Computed values

At the r2SCAN+rVV10 level, C26H20N4O18Tb2(1 0 -1) surface [P-1] (H (out of CH) termination above 2 H (out of CH2O), O, half a plane of C2H2O2, CO (out of CH2O), C (out of CH) and C2H) (remark: 4f levels left out) shows a theoretical surface band gap of 3.10 eV.